Computed values

Compound & Symmetry & Functional & Result & lab value \\
\hline
RbPtAs & P21/c & r²SCAN & ΔH_f -0.63 eV/atom & - \\
V2CN & R3m & r²SCAN & largest atomic magnetic moment 0.41 Bohr magnetons; volume magnetization μ_0M 0.00 T; abs((N_↑ − N_↓)/(N_↑ + N_↓)) at E_F 0.0 %; E(lowest non-FM order) − E(FM) -7 meV per magnetic atom & - \\
TlSbSe2 & P21/m, monoclinic & HSE06+D3 & ΔH_f -0.36 eV/atom & - \\
LuScO3 & R3c, rhombohedral & GGA-PBE & ΔH_f -3.49 eV/atom & - \\
Mg3B2 & P63/mmc & r²SCAN & average volume per atom 14.5 A^3/atom & - \\
MnB4O5N2 & Imm2, orthorhombic & r²SCAN & net magnetic moment μ 0.00 μB/atom & - \\
Mn4As3O & Pm, monoclinic & r²SCAN & average volume per atom 16.5 A^3/atom & - \\
KN3 & C2/m, monoclinic & r²SCAN & electronic contribution to the dielectric constant 2.42; lowest optical phonon frequency at Γ 119 cm^-1; highest Γ-point phonon frequency including LO–TO splitting 2231 cm^-1 & KN3 (I4/mcm): electronic permittivity = 2.3 \\